First-principles data

When a neutral missing Au atom (v_Au) (site 3 of 5) in Au12AgZn3 [P4/mmm, No. 123] (32-atom cell, μi = μi(pure element)) is calculated with LDA (remark: doubtful: it includes the strain energy of another functional's geometry), the E_form is 1.60 eV. We ran PBEsol on a neutral Zn antisite on the Ga site (Zn_Ga) (site 1 of 5) in Ca2ZnGa7 [P-4m2, No. 115] (30-atom cell, μi = μi(pure element)) and found that its E_form is 0.05 eV. When a neutral Ca interstitial in Ca2ZrSnN4 [P2/m] (32-atom cell, from the pure elements) is calculated with SevenNet-l3i5 (machine-learned potential), the E_form is 5.46 eV. When a neutral Te vacancy in Cd7Se5Te2 [I-4m2] (28-atom cell, from the pure elements) is calculated with HSE06, the E_form is 2.75 eV. When a neutral In antisite on the Lu site (In_Lu) in Ba2LuInSe5 [P21, No. 4] (36-atom cell, μi = μi(pure element)) is calculated with HSE06, the E_form is 3.90 eV. When a neutral B interstitial in Zr2PtGa3 [P63/mmc] (36-atom cell, from the pure elements) is calculated with PET-OMat-S (machine-learned potential), the E_form is 1.93 eV. We ran r²SCAN+D3(BJ) on neutral interstitial H (H_i) in Sr4HfO6 [R-3c, No. 167] (44-atom cell, μi = μi(pure element)) (remark: doubtful: it includes the strain energy of another functional's geometry) and found that its E_form is 2.44 eV. We ran r2SCAN on neutral interstitial Ar (Ar_i) in NaCuZr2F11 [P-1, No. 2] (30-atom cell, μi = μi(pure element)) and found that its E_form is 1.56 eV. When neutral interstitial H (H_i) in TiWMn4 [F-43m, No. 216] (24-atom cell, μi = μi(pure element)) is calculated with MS-B86bl (remark: doubtful: it includes the strain energy of another functional's geometry), the E_form is 0.48 eV. We ran OFR2 on a neutral Se vacancy in Y3SeS2 [P-3m1] (24-atom cell, from the pure elements) and found that its E_form is 3.88 eV. We ran PBEsol on a neutral Sb antisite on the In site (Sb_In) (site 1 of 5) in In5Al2P4Sb3 [Cm, No. 8] (42-atom cell, μi = μi(pure element)) and found that its E_form is 1.32 eV. We ran r²SCAN+rVV10 on a neutral Sn antisite on the Se site (Sn_Se) (site 1 of 2) in Tl2Cu2SnSe4 [Fmm2, No. 42] (36-atom cell, μi = μi(pure element)) (remark: doubtful: it includes the strain energy of another functional's geometry) and found that its E_form is 1.87 eV. When a neutral missing Cd atom (v_Cd) in Pb4Cd2Se5Te [P-3m1, No. 164] (36-atom cell, μi = μi(pure element)) is calculated with PBEsol (remark: doubtful), the E_form is 1.77 eV. When a neutral missing Cu atom (v_Cu) in TlCuSe [P4/nmm, No. 129] (24-atom cell, μi = μi(pure element)) is calculated with HSE06 (remark: doubtful: it includes the strain energy of another functional's geometry), the E_form is 0.65 eV. We ran HSE06 on a neutral missing La atom (v_La) (8-fold site) in La2Pt3PdSn2 [P3m1, No. 156] (32-atom cell, μi = μi(pure element)) (remark: doubtful: it includes the strain energy of another functional's geometry) and found that its E_form is 4.27 eV. When a neutral missing La atom (v_La) in CaLaCo4 [F-43m, No. 216] (24-atom cell, μi = μi(pure element)) is calculated with r2SCAN, the E_form is 0.89 eV.